When Si3H8 on the Si-precovered (16.9 atoms nm⁻²), Si-terminated tetragonal MoSi2(112) surface (1.24 nm² of surface per periodic cell) is calculated with rev-vdW-DF2 (remark: the surface itself rearranges; the layer rearranges into a lower form than its reference; the layer has a lower arrangement that the search missed), the d_max(Si-H) within the adsorbate is 1.50 Å and the intra-adsorbate Si–Si bond length is 2.35 Å.
When SiH3Cl adsorbed on Ni/Si-terminated NiSi(111) precovered with 1.9 (Cp) per nm² (1.54 nm² cell) is calculated with rev-vdW-DF2 (remark: an adsorbed state may be short-lived), the d_max(Si-H) within the adsorbate is 1.50 Å and the intramolecular Si–Cl bond length of the adsorbed species is 2.10 Å.
We ran rev-vdW-DF2 on SiH3CH2CHCH2 adsorbed on the Co/Si-terminated CoSi(100) surface (remark: some starts fell apart, so it may be short-lived) and found that its d_max(Si-H) within the adsorbate is 1.84 Å.
We ran rev-vdW-DF2 on SiH2OC(CH3)(CHC(CH3)(O))(ads) on Pt(111) (remark: some starts fell apart, so it may be short-lived) and found that its d_max(Si-H) within the adsorbate is 1.50 Å.
When SiH3Cl/IrSi(011), Si-terminated, axes b < a < c is calculated with rev-vdW-DF2 (remark: some starts fell apart, so it may be short-lived), the d_max(Si-H) within the adsorbate is 1.49 Å and the intramolecular Si–Cl bond length of the adsorbed species is 2.11 Å.